Crystal	Symmetry	System	Method	Remark	Result
cubic TaSr₆Se₈	#225	-	DFT (PBEsol)	-	volume 30.3 Å³ per atom
hexagonal AuSrAs	#194	-	r2SCAN meta-GGA	-	volume 24.8 Å³ per atom
rhombohedral MnNa₂TeO₆	#146	alternating spin-up and spin-down (101̄0) planes	TM	doubtful: it includes the strain energy of another functional's geometry	energy difference ΔE with respect to the ferromagnetically initialised state 1.84 meV per Mn atom
tetragonal Ni₄Co₃W	#139	-	r2SCAN meta-GGA	-	net spin moment 0.77 Bohr magnetons per atom
trigonal La₂CCl₂	#164	-	HISS	-	electron effective mass 0.53 m₀
rhombohedral In₂CoFe₄	#166	[0001] axis strained uniaxially by -1.5%	DFT (PBEsol)	-	volume 13.3 Å³ per atom
rhombohedral ZrSiC₂	#160	-	rev-vdW-DF2	without LO-TO splitting	ω_max(Γ) 851 cm⁻¹
orthorhombic Sc₄S₃	#65	-4.5% (001) biaxial strain, out-of-plane dimension fixed	r2SCAN meta-GGA	-	mean nearest-neighbour (NN) spacing 2.461 angstrom; min. S–1NN distance 2.439 angstrom; longest S bond length in the first coordination shell 2.524 angstrom